Calculated properties

Calculations on adsorbed CN on NiAl(110) (mixed Al/Ni termination, O precoverage 10.7 nm⁻²) (cell cross-section 0.94 nm^2) with rev-vdW-DF2 (remark: the surface itself rearranges) yield an adsorbate net charge from Bader charge analysis of -1.18 e, a work function shift upon adsorption of -0.08 eV and a largest harmonic frequency of the adsorbed species of 1710 cm^-1.